First-principles data

DFT-PBEsol run on Ti4CN2 [I-4m2] (remark: without LO-TO splitting) finished: top optical phonon = 676 cm⁻¹
PET-OMat-S (machine-learned potential) run on ZnPt₂Ga [I4/mmm, #139] finished: shear modulus (Hill average) = 47.57 GPa, Young's modulus (Hill average) = 130.7 GPa, elastic constant C11 = 217.8 GPa, elastic constant C12 = 166.4 GPa, elastic constant C13 = 142.2 GPa, elastic constant C33 = 218.7 GPa
DFT-r2SCAN run on YSi [P2₁/m, #11] finished: lattice constant a = 4.286 Å, lattice constant b = 3.839 Å, lattice constant c = 5.697 Å, density = 4.473 g/cm³, mean distance to the nearest neighbour = 2.727 Å, mean distance from Y to its 7 nearest neighbours = 3.012 Å [measured: YSi (Cmcm): density 4.53 g/cm³ (X-ray)]
DFT-r2SCAN run on VSiSb [P4/nmm, #129], same cell size and shape as NbSiSb finished: mean distance to the nearest neighbour = 2.681 Å, mean distance from the V site to its 9 nearest neighbours = 2.791 Å
DFT-r2SCAN run on LiAsF₆ [C2/m, #12] finished: static permittivity = 5.0
DFT-PBEsol run on LuMn2O6 [P-31m] finished: calculated band gap = 0.00 eV
MVS run on DyIrSi₃ [I4mm, #107], uniaxially strained by -2% along [100] (remark: doubtful: the cells may be in different spin or electronic states, so their differences needn't come from the stated change) finished: density of states within about 0.2 eV of the Fermi level = 0.740 states/eV per atom, spin polarisation near the Fermi level = -71.10 %, largest spin moment on one atom = 4.873 μB [measured: unstrained DyIrSi3 (I4mm): ordered moment 8.7 μB (for Dy, average moment, incommensurate modulated structure, 161Dy Mossbauer)]
optPBE-vdW run on PrAuSn [P63mc] finished: density of states within about 0.2 eV of the Fermi level = 1.893 states/eV per atom, spin polarisation near the Fermi level = 90.51 %, largest spin moment on one atom = 2.055 μB